Simulation summary

According to an optimally tuned hybrid with spin-orbit coupling, Li2Cd3GeTe3Se2S [P1] has a theoretical E_g of 1.98 eV.
At the r2SCAN level, Hf15TiO32 [R3m] shows a heat of formation of -3.71 eV atom⁻¹.